Calculated properties

With r²SCAN, we obtain for an O atom (bonded to 2 In and 2 Zn; 3.19 Å from the defect) at an O vacancy (charge 0; the missing O was bonded to 2 In, 1 Ga and 1 Zn; nearest metals Ga at 1.5 Å, Zn at 1.8 Å, In at 2.0 Å, In at 2.5 Å and Zn at 3.3 Å) in amorphous InGaZnO$_{4}$ generated with a cooling rate of 3 K/ps (remark: such values missed their lab check; a learned potential made the glass) a nuclear quadrupole coupling constant C_Q of ¹⁷O of -1.72 MHz and an asymmetry η$_{Q}$ of the quadrupole coupling tensor of 0.65.